DFT results

Li2BeO2 (I-42d, no. 122), metal: Li by r2SCAN meta-GGA -> reduction limit against Li 0.00 V, capacity for Li of the first step of reduction 0 mAh/g, oxidation limit against Li 2.94 V, capacity for Li of the first step of oxidation 488 mAh/g
Lu3TaO7 (P1, no. 1), metal: Li by r2SCAN meta-GGA -> reduction limit against Li 1.12 V, capacity for Li of the first step of reduction 49 mAh/g